Simulation summary

According to transition-state theory with Eckart tunneling on PW6B95-D3(BJ)//ωB97X-D3(BJ), the gas-phase abstraction Ru(cymene)(tmm) + H → Ru(cyclo[C(CH(CH3)2)CHCHC(CH2)CHCH])(tmm) + H2 (cymene: p-cymene, tmm: trimethylenemethane) (remark: not checked against measurements) has a log10 of the high-pressure-limit rate constant (cm³ molecule⁻¹ s⁻¹) at 100 °C of -13.1, a log10 of the high-pressure-limit rate constant (cm³ molecule⁻¹ s⁻¹) at 200 °C of -12.7, a log10 of the high-pressure-limit rate constant (cm³ molecule⁻¹ s⁻¹) at 300 °C of -12.4 and a log10 of the high-pressure-limit rate constant (cm³ molecule⁻¹ s⁻¹) at 400 °C of -12.2. At the transition-state theory with Eckart tunneling on PBE0-D3(BJ)//ωB97X-D3(BJ) level, the gas-phase silylation Rh(EtCp)(CO)2 + SiH4 → Rh(SiH3)(CO)2 + EtCpH (EtCpH: 1-ethylcyclopentadiene) (remark: not checked against measurements; part of the path wasn't followed, so the barrier may be higher) shows a log10 of the high-pressure-limit rate constant (cm³ molecule⁻¹ s⁻¹) at 100 °C of -30.2, a log10 of the high-pressure-limit rate constant (cm³ molecule⁻¹ s⁻¹) at 200 °C of -26.5, a log10 of the high-pressure-limit rate constant (cm³ molecule⁻¹ s⁻¹) at 300 °C of -24.1 and a log10 of the high-pressure-limit rate constant (cm³ molecule⁻¹ s⁻¹) at 400 °C of -22.4.